(010) CsBeBr₃ surface in Cmc2₁, No. 36, film thickness 21.4 Å / N12-SX (remark: doubtful: the cells may differ in a second way, such as a distortion that only some of them made, so their differences needn't come from the stated change) / theoretical min. direct gap: 5.728 eV
V4InGaC2 in P-6m2, (11-20) surface, 5.9 Å film / PBEsol / electron work function: 3.93 eV
Sc₆Al₂N in Fm-3m, No. 225, Pb substitutional on Al (Pb_Al), substituted fraction x = 1/8 / r2SCAN / density of states within about 0.4 eV of the Fermi energy: 0.849 states/eV per atom
MgZn5S3Se3 in Cm, neutral Se vacancy (site 1 of 3), 36-atom cell, from the pure elements / HSE06 / E_form: 3.87 eV
(110) BaYPt₂ surface in P4/mmm, No. 123, film thickness 5.0 Å / PBEsol / electron work function: 2.56 eV
Ba₃SnS₄ in Pmm2, No. 25, neutral missing S atom (v_S) (next to 6 Ba), 32 atoms per supercell, pure elements as reference / r2SCAN / E_form: 4.72 eV
MnCoCuAl in F-43m / r2SCAN / magnetic moment: 1.24 μ_B/atom
InTiF5 in Imm2 / PBEsol / unit-cell parameter a: 7.616 angstrom / b-axis lattice constant: 8.923 angstrom / c lattice constant: 3.906 angstrom / density: 3.224 g/cm³ / mean nearest-neighbour distance: 1.967 angstrom / separation of the closest pair of atoms: 1.830 angstrom
ordered GaSe₀.₃₇₅S₀.₆₂₅ in Cm, No. 8 / rev-vdW-DF2 / conduction-band effective mass: 0.16 m0
Sc₃Ir₂CoSn₃ in P-62m, No. 189, neutral missing Sn atom (v_Sn), 27-atom simulation cell / PBEsol / density of states within about 0.4 eV of the Fermi energy: 0.568 states/eV per atom / spin polarisation of the electronic states near the Fermi level: -7.93 % / net magnetic moment of the simulation cell (spin only): 1.201 μ_B / maximum site-projected spin moment: 0.492 μ_B
(110) CaMg₄La₅ surface in P4/mmm, No. 123, film thickness 8.3 Å / PBEsol / electron work function: 3.19 eV
WMo₃Cu₂Al₁₀ in Cmmm, No. 65, neutral Al-on-Mo antisite defect (Al_Mo) (next to 12 Al), 32 atoms per supercell, pure elements as reference / rev-vdW-DF2 (remark: doubtful: it includes the strain energy of another functional's geometry) / E_form: 2.14 eV